With HSE06 on r2SCAN geometries, we obtain for an O atom (bonded to 3 In; 2.92 Å from the defect) at an O vacancy (charge +2; the missing O was bonded to 3 In; nearest metals In at 2.3 Å, In at 2.5 Å, In at 2.7 Å, In at 3.2 Å and Ga at 3.5 Å) in a-InGaZnO4 obtained at a quenching rate of 270 K ps⁻¹ (remark: such values missed their lab check; a learned potential made the glass) a C_Q (e²qQ/h) of ¹⁷O of 5.35 MHz.